Q: What does DFT-r2SCAN give for Sn2Hf6As [P-62m]?
A: The average imaginary part of the interband relative permittivity (800–2500 nm) is 34.